{"compound": "Au6SeS3", "space_group": "P1, triclinic", "system": "compare: mixture", "method": "PBEsol against the same mixture", "energy in PBEsol above the mixture of its competing phases [meV per atom]": 36}
{"compound": "Sc3GaC", "space_group": "Cmcm, orthorhombic", "method": "r2SCAN", "formation energy [eV/atom]": -0.68}